Computed values

formula & space group & functional & remark & heat of formation [eV/atom] & experiment \\
\hline
CdPb3TeSSe2 & Amm2 & SevenNet-0 (machine-learned potential) & - & -0.48 & - \\
monoclinic YO$_{2}$ & No. 12 & optB86b-vdW & doubtful: it includes the strain energy of another functional's geometry & -3.26 & - \\
cubic Co$_{6}$In$_{2}$CN & No. 225 & GAM & - & 0.25 & - \\
K2AgIrCl6 & P-3m1 & LDA & doubtful: it includes the strain energy of another functional's geometry & -1.22 & - \\
GeIn2Te4 & R-3m & r2SCAN+rVV10 & - & -0.27 & - \\
monoclinic ordered In$_{0.25}$Ga$_{0.25}$Al$_{0.5}$Sb$_{0.75}$As$_{0.25}$ & No. 8 & PET-OMat-S (machine-learned potential) & - & -0.19 & - \\
orthorhombic Zr$_{3}$MoSi$_{2}$ & No. 65 & PBEsol & - & -0.56 & - \\
tetragonal Mg$_{3}$Sc$_{4}$Ti & No. 123 & rVV10 & doubtful: it includes the strain energy of another functional's geometry & 0.00 & - \\
rhombohedral ZrNb$_{2}$Si$_{2}$C$_{5}$ & No. 160 & r2SCAN+SOC & - & -0.04 & - \\
monoclinic ordered Al$_{0.25}$In$_{0.75}$P$_{0.25}$As$_{0.25}$Sb$_{0.5}$ & No. 8 & MACE-MPA-0 (machine-learned potential) & - & -0.16 & - \\
tetragonal BaMg$_{6}$Al$_{2}$ & No. 123 & PBEsol & - & -0.08 & - \\
tetragonal ZnZr$_{2}$Ti & No. 123 & HSE06 & doubtful: it includes the strain energy of another functional's geometry & -0.09 & - \\
tetragonal Mo$_{4}$Ru & No. 87 & PBEsol & - & 0.10 & - \\
monoclinic Zr$_{4}$Ti$_{2}$O$_{3}$ & No. 12 & PBEsol & - & -1.81 & - \\
rhombohedral CdGaAsS & No. 160 & r2SCAN & - & -0.63 & - \\
trigonal ordered Ga$_{0.5}$Al$_{1.5}$NP & No. 156 & MS0 & - & -0.61 & - \\
monoclinic Ga$_{2}$S$_{3}$ & No. 8 & optB88-vdW & doubtful: it includes the strain energy of another functional's geometry & -0.79 & Ga2S3 (Cc): formation enthalpy -122.8 kcal/mol (298 K) \\
Ba2Au4ZnGaIn2 & C222 & HSE06 & - & -0.53 & - \\
monoclinic Ti$_{4}$CO & No. 10 & HSE06 & - & -1.34 & - \\
trigonal ordered TiS$_{1.5}$Te$_{0.5}$ & No. 156 & HSE06 & doubtful: it includes the strain energy of another functional's geometry & -1.30 & - \\
monoclinic Cu$_{3}$AlGa$_{2}$O$_{6}$ & No. 12 & MS-PBEl & - & -1.51 & - \\
orthorhombic RbMgAuTe$_{2}$ & No. 67 & PBEsol & - & -0.69 & - \\
tetragonal AgGaSe$_{2}$ & No. 115 & BEEF-vdW & - & -0.42 & AgGaSe2 (I-42d): formation enthalpy -0.6203 eV/atom (298 K, EMF) \\
tetragonal ordered AlP$_{0.25}$As$_{0.25}$Sb$_{0.5}$ & No. 121 & MS2 & doubtful: it includes the strain energy of another functional's geometry & -0.39 & - \\
tetragonal V$_{2}$MoRh & No. 123 & HSE06 & - & -0.29 & - \\
rhombohedral ordered PbSe$_{0.75}$Te$_{0.25}$ & No. 160 & BEEF-vdW & - & -0.40 & - \\
Ta3TiV2C6 & P4mm & PBEsol & - & -0.65 & - \\
tetragonal Ba$_{2}$AgO$_{4}$ & No. 139 & LDA & - & -2.01 & - \\
monoclinic InGaS$_{2}$Te & No. 9 & optPBE-vdW & - & -0.60 & - \\
orthorhombic Zn$_{2}$InNO$_{2}$ & No. 36 & r2SCAN+rVV10 & - & -1.13 & - \\
monoclinic SnPdTe$_{3}$S & No. 8 & rev-vdW-DF2 & - & -0.16 & - \\
Al2Si2S3O3 & P1 & optB88-vdW & doubtful: it includes the strain energy of another functional's geometry & -1.86 & - \\